Calculated properties

| formula | system | theory | remark | result |
|---|---|---|---|---|
| β-Si3N4(0001) precovered with 6.0 F/nm² and 6.0 NH/nm², with 1.3 N/nm² each then replaced by 3 F | reaction N(surface) + 3 HF(g) → 3 F(surface) + NH3(g), cell area 1.50 nm² | rev-vdW-DF2//r2SCAN+rVV10 | not checked against measurements; a rebuilt layer, which a real surface needn't reach | average ΔE of reaction over the coverage range from zero to the present coverage -2.06 eV; incremental reaction energy, averaged from 0.7 per nm² up to this coverage -1.83 eV |
| N-covered Mo(100) at a coverage of 10.1 N atoms/nm², starting from the clean surface | reaction N(g) → N(surface), cell area 0.79 nm² | r2SCAN+rVV10 | this method missed its lab check; a rebuilt layer, which a real surface needn't reach; r2SCAN+rVV10's magnetism here may be an artefact | average ΔE of reaction over the coverage range from zero to the present coverage -6.93 eV |
| initially clean Ge(100)-p(2×2) with buckled dimers after adsorption of 6.3 O atoms per nm² | reaction O(g) → O(surface), cell area 1.28 nm² | HSE06//r2SCAN+rVV10 | r2SCAN+rVV10 missed its lab check on metals; a rebuilt layer, which a real surface needn't reach | average ΔE of reaction over the coverage range from zero to the present coverage -5.31 eV |
| I-covered Cu(100) at a coverage of 1.0 I atoms/nm², starting from the clean surface | reaction I(g) → I(surface), cell area 1.01 nm² | RPBE//r2SCAN+rVV10 | r2SCAN+rVV10 missed its lab check | average ΔE of reaction over the coverage range from zero to the present coverage -2.37 eV |
| O-covered Rh(100) at a coverage of 7.0 O atoms/nm², starting from the clean surface | reaction H2O(g) → O(surface) + H2(g), cell area 1.15 nm² | r2SCAN+rVV10 | this method missed its lab check; its electronic state is in doubt | average ΔE of reaction over the coverage range from zero to the present coverage 0.33 eV |
| initially bare TiN(100), after adsorbing 16.8 Br per nm² | reaction Br(g) → Br(surface), 0.71 nm² cell | RPBE//r2SCAN+rVV10 | not checked against measurements; a rebuilt layer, which a real surface needn't reach; the slab may be too thin | average ΔE of reaction over the coverage range from zero to the present coverage -1.75 eV |
| fluorinated bixbyite In2O3(111) with 3.4 μ-F per nm², after each of 2.3 O per nm² was exchanged for 2 F | reaction O(surface) + F2(g) → 2 F(surface) + 1/2 O2(g), cell area 1.78 nm² | HSE06//r2SCAN+rVV10 | not checked against measurements; a rebuilt layer, which a real surface needn't reach | average ΔE of reaction over the coverage range from zero to the present coverage -4.40 eV |
| fluorinated monoclinic ZrO2(001), with 7.5 bridging F per nm², after adsorbing 3.7 HF per nm² | reaction HF(g) → HF(surface, split or whole), 1.07 nm² cell | HSE06//r2SCAN+rVV10 | not checked against measurements | average ΔE of reaction over the coverage range from zero to the present coverage -1.31 eV; incremental reaction energy, averaged from 1.9 per nm² up to this coverage -1.29 eV |
| pristine rutile TiO2(110) after substitution of 2 Br for each of 5.2 O/nm² | reaction O(surface) + Br2(g) → 2 Br(surface) + 1/2 O2(g), cell area 1.15 nm² | rev-vdW-DF2//r2SCAN+rVV10 | not checked against measurements; a rebuilt layer, which a real surface needn't reach; sensitive to the slab's thickness | average ΔE of reaction over the coverage range from zero to the present coverage 1.12 eV |
| a-HfO2 (6.7 OH/nm²) with 5.0 HF/nm² adsorbed | reaction HF(g) → HF(surface, split or whole), cell area 1.20 nm² | RPBE//r2SCAN+rVV10 | not checked against measurements; a rebuilt layer, which a real surface needn't reach; one patch of a glass that a learned potential made | average ΔE of reaction over the coverage range from zero to the present coverage -0.88 eV; incremental reaction energy, averaged from 3.3 per nm² up to this coverage -0.68 eV |
| Cl-covered Al(111) at a coverage of 4.8 Cl atoms/nm², starting from the clean surface | reaction HCl(g) → Cl(surface) + 1/2 H2(g), cell area 0.83 nm² | r2SCAN+rVV10 | this method missed its lab check; a rebuilt layer, which a real surface needn't reach | average ΔE of reaction over the coverage range from zero to the present coverage -1.31 eV |
| H-passivated Si(110) (one H per top Si atom) in which 9.6 H/nm² have been swapped for F | reaction H(surface) + 1/2 F2(g) → F(surface) + 1/2 H2(g), cell area 1.25 nm² | RPBE//r2SCAN+rVV10 | r2SCAN+rVV10 missed its lab check on metals | average ΔE of reaction over the coverage range from zero to the present coverage -3.46 eV |
| N-covered Ni(100) at a coverage of 4.2 N atoms/nm², starting from the clean surface | reaction NH3(g) → N(surface) + 3/2 H2(g), cell area 0.96 nm² | RPBE//r2SCAN+rVV10 | r2SCAN+rVV10 missed its lab check; its electronic state is in doubt | average ΔE of reaction over the coverage range from zero to the present coverage 0.23 eV |
| initially bare NiAl(110), after adsorbing 4.3 O per nm² | reaction H2O(g) → O(surface) + H2(g), 0.92 nm² cell | RPBE//r2SCAN+rVV10 | r2SCAN+rVV10 missed its lab check | average ΔE of reaction over the coverage range from zero to the present coverage -0.61 eV |
| initially clean amorphous InGaZnO4 with 7.7 O atoms per nm² each replaced by 2 Cl | reaction O(surface) + Cl2(g) → 2 Cl(surface) + 1/2 O2(g), cell area 1.16 nm² | r2SCAN+rVV10 | not checked against measurements; a rebuilt layer, which a real surface needn't reach; one patch of a glass that a learned potential made | average ΔE of reaction over the coverage range from zero to the present coverage -1.27 eV |
| rearranged form of amorphous SiO2 with F, after adsorbing 2.8 HF per nm² | reaction HF(g) → HF(surface, split or whole), 1.45 nm² cell | rev-vdW-DF2//r2SCAN+rVV10 | not checked against measurements; a rebuilt layer, which a real surface needn't reach; one patch of a glass that a learned potential made | average ΔE of reaction over the coverage range from zero to the present coverage -0.69 eV; incremental reaction energy, averaged from 1.4 per nm² up to this coverage -0.54 eV |
| Cl adsorbed on clean AlN(10-10), coverage 8.6 nm⁻² | reaction Cl(g) → Cl(surface), cell area 0.93 nm² | RPBE//r2SCAN+rVV10 | not checked against measurements; a rebuilt layer, which a real surface needn't reach | average ΔE of reaction over the coverage range from zero to the present coverage -2.45 eV |
| surface obtained from fluorinated wurtzite ZnO(0001) (bridging F density 5.6 nm⁻²) by substituting 2 F per O at a density of 1.8 O nm⁻² | reaction O(surface) + F2(g) → 2 F(surface) + 1/2 O2(g), cell area 1.08 nm² | RPBE//r2SCAN+rVV10 | not checked against measurements; a rebuilt layer, which a real surface needn't reach; the polar slab has an unscreened field | average ΔE of reaction over the coverage range from zero to the present coverage -4.34 eV |
| Ru(0001), with a quarter layer of O in hcp hollows (2×2), after adsorbing 11.9 F per nm² | reaction 1/2 F2(g) → F(surface), 1.01 nm² cell | rev-vdW-DF2//r2SCAN+rVV10 | r2SCAN+rVV10 missed its lab check; a rebuilt layer, which a real surface needn't reach | average ΔE of reaction over the coverage range from zero to the present coverage -2.57 eV; incremental reaction energy, averaged from 7.9 per nm² up to this coverage -1.92 eV |
| GaN(0001), with OH on three in four of the top Ga atoms and H2O on the rest, after replacing 1.0 OH per nm² by F | reaction OH(surface) + HF(g) → F(surface) + H2O(g), 1.05 nm² cell | rev-vdW-DF2//r2SCAN+rVV10 | not checked against measurements; the polar slab has an unscreened field; the starting surface has a lower form | average ΔE of reaction over the coverage range from zero to the present coverage -0.34 eV |
| rearranged OH-terminated amorphous Al2O3 with 5.4 OH/nm² replaced by Br | reaction OH(surface) + 1/2 Br2(g) → Br(surface) + 1/2 O2(g) + 1/2 H2(g), cell area 1.11 nm² | r2SCAN+rVV10 | not checked against measurements; a rebuilt layer, which a real surface needn't reach; one patch of a glass that a learned potential made | average ΔE of reaction over the coverage range from zero to the present coverage 2.02 eV |
| Cl adsorbed on clean GaAs(110), coverage 8.9 nm⁻² | reaction HCl(g) → Cl(surface) + 1/2 H2(g), cell area 1.35 nm² | r2SCAN+rVV10 | this method missed its lab check on metals; a rebuilt layer, which a real surface needn't reach | average ΔE of reaction over the coverage range from zero to the present coverage -0.83 eV |
| initially bare Pt(110), after adsorbing 13.8 Cl per nm² | reaction HCl(g) → Cl(surface) + 1/2 H2(g), 0.87 nm² cell | rev-vdW-DF2//r2SCAN+rVV10 | r2SCAN+rVV10 missed its lab check; a rebuilt layer, which a real surface needn't reach; its electronic state is in doubt; r2SCAN+rVV10's magnetism here may be an artefact | average ΔE of reaction over the coverage range from zero to the present coverage -0.39 eV |
| H-covered W(110) at a coverage of 10.6 H atoms/nm², starting from the clean surface | reaction 1/2 H2(g) → H(surface), cell area 0.85 nm² | RPBE//r2SCAN+rVV10 | r2SCAN+rVV10 missed its lab check | average ΔE of reaction over the coverage range from zero to the present coverage -0.60 eV; incremental reaction energy, averaged from 7.1 per nm² up to this coverage -0.59 eV |